First-principles data

DFT-r2SCAN run on orthorhombic Pd6PtHg2Tl (Cmmm, no. 65) finished: G-modulus = 40 GPa, Young's modulus = 110 GPa
DFT-r2SCAN run on GdGaAl (P63/mmc) finished: G-modulus = 53 GPa, Young's modulus = 129 GPa